Calculated properties

[PBE] NaCl-type ScO(311): surface energy = 1.05 J m-2
[r2SCAN] PtSrSi(110) [P2_13, no. 198]: surface energy = 1.10 J m-2